First-principles data

Compound; Symmetry; Case; Method; Remark; Result; measured
Ag₆Re₂O₈TeS; P2₁; -; HSE06; -; "computed lowest direct bandgap 2.14 eV; computed E_gap with SO coupling 2.01 eV"; -
2H-YCuO₂; -; -; HSE06; -; "computed lowest direct bandgap 4.06 eV; computed E_gap with SO coupling 3.93 eV"; YCuO2 (phase not stated): optical gap 3.5 eV
NpZrC₂; R-3m; NSP calculation; r2SCAN; -; E_f -0.36 eV per atom; -
SrNb₂O₄; Pbcm; NSP calculation; r2SCAN; -; computed lowest direct bandgap 1.75 eV; -
Zr₅In₇Ga₅Sn₃; I4/m; -; r2SCAN; -; V/N 20.8 Å³ per atom; -
Hf₄MoGe₃; I4/mcm; -; r2SCAN; -; V/N 17.9 Å³ per atom; -
Fe2Ga; Pnma; (210) surface; r2SCAN; on (210), next to Fe; "energy barrier for N₂ dissociation from the molecularly adsorbed state (r²SCAN) 1.85 eV; r2SCAN activation energy for N₂ dissociation from the gas phase 1.25 eV; r2SCAN transition-state energy for N₂ dissociation 1.250 eV"; -
ScHfVMo3C6; P-6c2; (11-22) surface; r2SCAN; -; specific surface energy 2.36 J/m2; -
Y₆WO₁₂; R-3; -; HSE06; -; "computed lowest direct bandgap 4.60 eV; computed E_gap with SO coupling 4.44 eV"; -
Ca₉Fe₂N₈; C2/m; -; HSE06; -; computed E_g 0.29 eV; -
CaMg₁₅Ge₁₆AsN₃₁; P1; -; r2SCAN; -; E_f -0.68 eV per atom; -
YRhO₃; Pnma; Sr(Y) defect; r2SCAN, against HSE06's band edges; -; "E_A − E_V of the dopant 0.32 eV; deepest defect transition level, from the nearer of the VBM and CBM 0.32 eV"; -